[HSE06] m-zirconium oxide, Sc_{Zr}-Sc_{Zr} associate, charge -1, spin 1/2, about C1 symmetry, nucleus: Sc with 7 O at 2.06 to 2.35 Å, part of the defect, 2.19 Å from the atom with the most spin (remark: transition-metal guests' couplings missed their lab check; this charge is never the stable one): ⁴⁵Sc HFC principal component A_ii (smallest by absolute value) = -12.8 MHz, principal ⁴⁵Sc hyperfine coupling constant (second largest in magnitude) = -13.2 MHz, principal ⁴⁵Sc hyperfine coupling constant (largest in magnitude) = -13.7 MHz, ⁴⁵Sc contact hyperfine coupling due to core spin polarization = 1.29 MHz
[PBEsol (partly with r2SCAN force constants) + T-matrix and Boltzmann transport] 4H-carborundum (P63mc), point defect F_{i}, 4H polytype, +1 charge state, defect concentration 1×10²⁰ cm⁻³, free-carrier scattering neglected, RTA at 300 K (remark: the same calculation in r2SCAN missed its lab check on dopants that give free carriers; the defect's scattering is probably a little low; rough, as an atom is too loosely held to be harmonic): frequency below which phonons carry 50% of the heat = 3.9 THz, phonon mean free path ℓ at which the normalised accumulated κ is 50% = 930 nm
[HSE06] vanadium on Zr's site in free-standing monolayer ZrNCl (β) (remark: such values missed their lab check): (1+/0) donor level above the valence band = 1.53 eV, (1+/0) donor level below the conduction band = 1.36 eV, (+1/0) charge transition level relative to the vacuum level = -5.90 eV, (0/1-) acceptor level above the valence band = 2.14 eV, (0/1-) acceptor level below the conduction band = 0.75 eV, (0/-1) charge transition level relative to the vacuum level = -5.29 eV
[LDA] a bilayer of GaSe-type GaInSe2 (Se-Ga-In-Se from the bottom) on ZrSe2 in AbC BccB stacking, sites lettered from the bottom, anions in capitals, strained to a common lattice (remark: not checked against measurements): valence band maximum with respect to the top-surface vacuum level = -6.048 eV, conduction band edge with respect to the vacuum level above the slab = -5.623 eV
[HSE06 on r2SCAN+rVV10 geometries] polar orthorhombic Pca21 phase of ZrO2 with selenium on 1.56% of the anion sites, zero stress, Zr32O63Se supercell, homogeneous switching via Pbcm with O atoms crossing the cation planes: calculated energy band gap (at the transition state) = 4.2 eV
[transition-state theory on RPBE with r2SCAN+rVV10's prefactor] isolated Mn(ads) on biaxially strained Ir(111) (ε = −1.5%, compressive) (remark: not checked against measurements): k_hop per path along the easiest direction (T = 25 °C) = 4.7e+09 s⁻¹, k_hop per path along the easiest direction (T = 100 °C) = 1.6e+10 s⁻¹, k_hop per path along the easiest direction (T = 250 °C) = 6.8e+10 s⁻¹
[r2SCAN+rVV10] a single In adatom at an A step (with a square microfacet) of Ni(111): E(step foot) − E(terrace) = -0.705 eV
[HSE06 on r2SCAN geometries] InP(100)-(2×2), ending in P dimers with one H each, recoil ejection of H from the surface, primary knock-on atom H in the topmost position, 1 H–P bond to the slab, directed along the normal toward vacuum, 1.39 nm² cell, 0 K (remark: not checked against measurements): unrelaxed binding energy of H (cost of removal as a neutral atom, all atoms fixed) = 3.39 eV